SevenNet-0 (machine-learned potential) run on Hf₂NiCu intermetallic (Amm2) finished: volume = 17 Å³/atom
PET-OMat-S (machine-learned potential) run on vanadium molybdenum telluride VMoTe₄ (P2/m) finished: volume = 28 Å³/atom
DFT (PBE) run on cadmium mercury telluride CdHgTe₂ (P3m1), uniaxial strain ε = +0.5% along [11-20] finished: energy relative to the unstrained cell = 0.085 meV/atom, uniaxial stress, positive in tension = 0.155 GPa
DFT (PBE) run on BaSrTi2O6 (R3m) finished: volume = 13 Å³/atom
DFT (PBEsol) run on silver lithium bismuth antimonide Ag₂Li₄BiSb (P4/nmm), uniaxial ε_[100] = +1%, ε⊥ = 0 finished: mean distance to the nearest neighbour = 2.863 Å, shortest distance from Bi to its first shell of neighbours = 2.909 Å, longest distance from Bi to its first shell of neighbours = 3.079 Å
DFT (PBEsol) run on AlInPSb (P3m1) finished: elastic constant C44 = 22.59 GPa, Poisson's ratio (Hill average) = 0.290, Vickers hardness (empirical estimate) = 4.334 GPa, longitudinal speed of sound in a polycrystal = 4.645 km/s, transverse speed of sound in a polycrystal = 2.527 km/s, elastic Debye temperature = 279.1 K
DFT (PBE) run on Hf₂Co₃Al intermetallic (P6₃/mmc) finished: largest spin moment on one atom = 0.000 μB
r²SCAN+D3(BJ) run on Al₃B₃N₅P (P3m1) finished: hole mass (harmonic mean over directions) = 0.281 m_e
WC run on shandite-type Pb₂Rh₃Se₂ finished: calculated band gap = 0.0 eV
r2SCAN meta-GGA run on cobalt rhodium arsenide CoRhAs (P-62m) finished: formation energy = -0.2 eV/atom
DFT (PBE) run on aluminum indium gallium oxide Al₂InGaO₆ (P-3m1) finished: volume = 11 Å³/atom
SevenNet-0 (machine-learned potential) run on C₂SiZr (P3m1) (remark: without LO-TO splitting) finished: highest zone-center phonon frequency = 824 cm-1
SevenNet-l3i5+D3(BJ) (machine-learned potential) run on O₈SiSnZn₄ (I-4) (remark: without LO-TO splitting) finished: highest zone-center phonon frequency = 836 cm-1
PBEsol+D3 run on In2S3 (Imm2) (remark: doubtful: it includes the strain energy of another functional's geometry) finished: formation energy = -0.7 eV/atom; vs expt.: In2S3 (I41/amd): formation enthalpy = -355.6 kJ/mol, or -0.7371 eV/atom (298 K)
PET-OMat-S (machine-learned potential) run on Pd3Au3Sn2 (Pmm2), -2.4% biaxial strain in the (001) plane finished: volume = 18 Å³/atom
PET-OMat-S (machine-learned potential) run on L12 Fe₃Ni, ε_biax = -3.6% in the (111) plane finished: volume = 10 Å³/atom
DFT (PBE) run on orthorhombic tridymite (O₂Si) (C222₁) finished: calculated band gap = 5.5 eV; vs expt.: O2Si (amorphous, fused silica): band gap = 8.7 eV
rev-vdW-DF2 run on GeO₂Zn (Cm) finished: formation energy = -1.3 eV/atom
DFT (PBE) run on NaCrP2S7 (C2) (remark: without LO-TO splitting) finished: highest zone-center phonon frequency = 564 cm-1
DFT (PBE) run on Ba2LuNbO6 (Fm-3m) finished: shear modulus (Hill average) = 87.63 GPa, Young's modulus (Hill average) = 218.1 GPa, elastic constant C11 = 277.6 GPa, elastic constant C12 = 74.40 GPa, elastic constant C44 = 79.38 GPa
DFT (PBE) run on Pt₄S₃Se₄Te (Pm), ε_biax = +2% in the (001) plane finished: calculated smallest direct gap = 0.513 eV
HSE06@PBE run on barium cadmium mercury oxide Ba₂CdHgO₄ (Pmn2₁) finished: calculated smallest direct gap = 1.860 eV
HSE06@PBE run on MgCdZnO3 (Cm), +1.5% biaxial strain in the (001) plane, other dimensions held finished: calculated band gap = 2.3 eV
DFT (PBE) run on Bi₃In₃SbTl (Amm2), ε_biax = +3% in the (001) plane (remark: doubtful) finished: energy relative to the unstrained cell = 8.256 meV/atom